Computed values

Within r²SCAN+rVV10, the band of the O-H stretch of OH bonded to Ga and In (one mode per cell) at the reacting site before the step O-H* + O-HfCl3* → (O)2HfCl2* + HCl (earlier: HfCl4 binds at O-H and loses Cl as HCl) on amorphous InGaZnO$_{4}$ surface with 6.9 OH groups per nm² (in-plane cell area of 1.2 nm²) (remark: not checked against measurements; one small patch, and a learned potential made the glass) is found to have an IR intensity per cell with the field normal to the surface of 24 km/mol.
Within r²SCAN, a Ga atom (neighbours O at 1.83, 1.84 and 1.91 Å; H at 1.58 Å; nearest metal Ga at 3.04 Å; 1.58 Å from the defect) at an O vacancy with one H 3.4 Å away (charge 0; as H on metal; the missing O was bonded to 3 Ga; the metals nearest to the vacant site are Ga at 2.2 Å, Ga at 2.4 Å, Ga at 2.6 Å, Ga at 3.1 Å and Ga at 3.3 Å) in amorphous Ga$_{2}$O$_{3}$ (a-Ga$_{2}$O$_{3}$) (remark: not checked against measurements; a learned potential made the glass; this method's Ga and In couplings were 30 to 70% too small in two measured radicals; the isotropic part lacks core polarization; this form is never the stable one in HSE06) is found to have an isotropic hyperfine coupling a$_{iso}$ of gallium-69 of 11.0 MHz, a principal ⁶⁹Ga hyperfine coupling constant of smallest magnitude of 5.5 MHz, a principal value of A(⁶⁹Ga) with the second-largest magnitude of 5.6 MHz and a principal ⁶⁹Ga hyperfine coupling constant of largest magnitude of 22.0 MHz.
One impact of a neutral 25 eV Ar atom on W(110) loaded with 14.2 F per nm², starting from the bare surface (perpendicular incidence, aimed 0.1 Å off the highest W atom, path 1.27 Å from F (1.6 Å above the top) and 1.48 Å from F (1.6 Å above the top), substrate at 0 K, depths from the host's highest atom, positive downward, negative above) was studied in r²SCAN molecular dynamics (remark: one trajectory, not a mean), where its E$_{kin}$,proj(t = 1.2 fs) equals 25.02 eV, its E$_{kin}$,proj(t = 7.1 fs) equals 24.84 eV, its E$_{kin}$,proj(t = 13 fs) equals 23.20 eV, its E$_{kin}$,proj(t = 20.4 fs) equals 14.81 eV, its E$_{kin}$,proj(t = 31.1 fs) equals 3.11 eV and its E$_{kin}$,proj(t = 35.6 fs) equals 0.47 eV.
Within PBEsol on HSE06 geometries, Zr-site vanadium in monoclinic ZrO$_{2}$ (space group P2$_{1}$/c) (charge 0, spin 1/2, about C1 symmetry, nucleus: O with 1 V at 1.90 Å and 2 Zr at 2.09 to 2.10 Å, 1.9 Å from the atom with the most spin) is found to have an isotropic ¹⁷O hyperfine constant A$_{iso}$ of 3.46 MHz, a uniaxial hyperfine constant b of the oxygen-17 nucleus (A∥ = a + 2b) of -4.29 MHz, a C$_{Q}$(¹⁷O) of -1.83 MHz and a net spin within the atom's Voronoi cell of 0.007 electrons.